Relaxed structures from a DFT study of an NbOI2-type monolayer of NbOBr2; at +2% strain along the halogen-bridged axis with the other axis held

They can include metastable forms, forms that only their symmetry keeps from distorting, and reference structures, such as a clean host or a free molecule. Many lattices were held, and may come from another functional.

A free-standing sheet (4 Br, 2 Nb and 2 O atoms), relaxed in r2SCAN+rVV10:
8
Lattice="3.8692 0 0 0 7.1388 0 0 0 19" pbc="T T F"
Br 0.049 0 7.408
Br 0.049 3.569 7.748
Nb 0.049 1.523 9.5
O 1.984 1.56 9.5
Nb 0.049 5.616 9.5
O 1.984 5.579 9.5
Br 0.049 3.569 11.252
Br 0.049 0 11.592

A free-standing sheet (4 Br, 2 Nb and 2 O atoms), relaxed in r2SCAN+rVV10:
8
Lattice="3.8692 0 0 0 7.1388 0 0 0 19" pbc="T T F"
Br 0.02 0 7.443
Br 3.869 3.569 7.784
Nb 0.144 1.522 9.533
O 1.968 1.563 9.534
Nb 0.144 5.616 9.533
O 1.969 5.577 9.532
Br 3.868 3.57 11.281
Br 0.02 0 11.623

A free-standing sheet (4 Br, 2 Nb and 2 O atoms), relaxed in r2SCAN+rVV10:
8
Lattice="3.8692 0 0 0 7.1388 0 0 0 19" pbc="T T F"
Br 0.049 0 7.407
Br 0.049 3.569 7.754
O 1.98 1.548 9.5
Nb 3.811 1.52 9.5
Nb 0.156 5.618 9.5
O 1.987 5.591 9.5
Br 0.049 3.569 11.246
Br 0.049 0 11.593

A free-standing sheet (4 Br, 2 Nb and 2 O atoms), relaxed in r2SCAN+rVV10 while held at one point of the path of reversal:
8
Lattice="3.8692 0 0 0 7.1388 0 0 0 19" pbc="T T F"
Br 0.049 0 7.44
Br 0.049 3.569 7.786
O 1.98 1.548 9.532
Nb 3.811 1.52 9.533
Nb 0.156 5.618 9.533
O 1.987 5.591 9.533
Br 0.049 3.569 11.279
Br 0.049 0 11.626

A free-standing sheet (4 Br, 2 Nb and 2 O atoms), relaxed in r2SCAN:
8
Lattice="3.8853 0 0 0 7.1736 0 0 0 19" pbc="T T F"
Br 0.049 0 7.411
Br 0.049 3.587 7.753
Nb 0.049 1.529 9.5
O 1.992 1.563 9.5
Nb 0.049 5.644 9.5
O 1.992 5.61 9.5
Br 0.049 3.587 11.247
Br 0.049 0 11.589

A free-standing sheet (4 Br, 2 Nb and 2 O atoms), relaxed in r2SCAN:
8
Lattice="3.8853 0 0 0 7.1736 0 0 0 19" pbc="T T F"
Br 0.017 0 7.446
Br 3.88 3.586 7.789
Nb 0.157 1.529 9.533
O 1.972 1.566 9.533
Nb 0.157 5.644 9.533
O 1.972 5.608 9.532
Br 3.88 3.587 11.277
Br 0.017 0 11.62

A free-standing sheet (4 Br, 2 Nb and 2 O atoms), relaxed in r2SCAN:
8
Lattice="3.8853 0 0 0 7.1736 0 0 0 19" pbc="T T F"
Br 0.049 0 7.409
Br 0.049 3.587 7.76
O 1.992 1.549 9.5
Nb 3.813 1.526 9.5
Nb 0.171 5.647 9.5
O 1.992 5.625 9.5
Br 0.049 3.587 11.24
Br 0.049 0 11.591

A free-standing sheet (4 Br, 2 Nb and 2 O atoms), relaxed in r2SCAN while held at one point of the path of reversal:
8
Lattice="3.8853 0 0 0 7.1736 0 0 0 19" pbc="T T F"
Br 0.05 0 7.442
Br 0.05 3.587 7.792
O 1.992 1.549 9.532
Nb 3.813 1.526 9.533
Nb 0.171 5.647 9.533
O 1.992 5.625 9.533
Br 0.049 3.587 11.274
Br 0.05 0 11.624

A free-standing sheet (4 Br, 2 Nb and 2 O atoms), relaxed in PBEsol:
8
Lattice="3.8636 0 0 0 7.1049 0 0 0 19" pbc="T T F"
Br 0.049 0 7.428
Br 0.049 3.552 7.764
Nb 0.049 1.521 9.5
O 1.981 1.561 9.5
O 1.981 5.544 9.5
Nb 0.049 5.584 9.5
Br 0.049 3.552 11.236
Br 0.049 0 11.572

A free-standing sheet (4 Br, 2 Nb and 2 O atoms), relaxed in PBEsol:
8
Lattice="3.8636 0 0 0 7.1049 0 0 0 19" pbc="T T F"
Br 0.021 0 7.463
Br 0.001 3.552 7.8
Nb 0.136 1.521 9.533
O 1.97 1.564 9.534
O 1.97 5.542 9.532
Nb 0.137 5.583 9.533
Br 0.001 3.553 11.265
Br 0.021 -0.001 11.603

A free-standing sheet (4 Br, 2 Nb and 2 O atoms), relaxed in PBEsol:
8
Lattice="3.8636 0 0 0 7.1049 0 0 0 19" pbc="T T F"
Br 0.049 0 7.427
Br 0.049 3.552 7.77
O 1.973 1.548 9.5
Nb 3.813 1.519 9.5
Nb 0.149 5.586 9.5
O 1.989 5.557 9.5
Br 0.049 3.552 11.23
Br 0.049 0 11.573

A free-standing sheet (4 Br, 2 Nb and 2 O atoms), relaxed in PBEsol while held at one point of the path of reversal:
8
Lattice="3.8636 0 0 0 7.1049 0 0 0 19" pbc="T T F"
Br 0.049 -0.001 7.46
Br 0.049 3.553 7.803
Nb 3.813 1.519 9.533
O 1.973 1.551 9.531
Nb 0.149 5.585 9.533
O 1.989 5.556 9.535
Br 0.049 3.552 11.263
Br 0.049 0 11.606

A free-standing sheet (4 Br, 2 Nb and 2 O atoms), relaxed in LDA:
8
Lattice="3.8139 0 0 0 7.0409 0 0 0 19" pbc="T T F"
Br 0.049 0 7.438
Br 0.049 3.52 7.77
Nb 0.048 1.509 9.5
O 1.955 1.565 9.5
Nb 0.049 5.532 9.5
O 1.956 5.476 9.5
Br 0.049 3.52 11.23
Br 0.049 0 11.562
